At the revPBE level, W₃NbS₈ (space group Pmm2) shows a density of states within about 0.4 eV of the Fermi energy of 0.226 states/eV per atom.